[r2SCAN] Pt4AgAu (C2/m), (001) surface: work function φ = 4.97 eV
[r2SCAN+rVV10] ordered In₀.₅Ga₀.₅As(100) surface (Pmc2₁): surface energy per unit area = 0.66 J/m²
[r2SCAN] Pb₂InTe₂I(001) surface (Cmcm): surface energy per unit area = 0.18 J/m²
[r2SCAN+rVV10] beryllium sulfate (R3̄): net spin moment = 0.00 μB/atom
[HSE06] La₃BiTe₃ (R3c): computed band-gap energy = 0.84 eV
[r2SCAN+rVV10] Cd(OH)F (P-3m1): formation enthalpy = -1.64 eV atom⁻¹
[r2SCAN+rVV10] CsLuTe₂ (P6₃/mmc): net spin moment = 0.00 μB/atom
[HSE06] Ca₂InTaO₆ (P2₁/c), V_O⁰: net magnetic moment of the vacancy supercell relative to the pristine supercell = 0.00 μ_B
[r2SCAN] NiPb (P4/nmm): formation enthalpy = 0.08 eV atom⁻¹
[r2SCAN] YInS₃(021) surface (Pnma): surface energy per unit area = 0.65 J/m²
[the study of doping limits (r2SCAN+rVV10, against HSE06's band edges)] ordered WSe₀.₅S₁.₅ (P6̄m2): p-type Fermi-level pinning energy above the valence-band maximum = -2.50 eV, n-type Fermi-level pinning position below the conduction band edge = -1.14 eV
[HSE06] Al3SbAs2 (Imm2): computed band-gap energy = 1.62 eV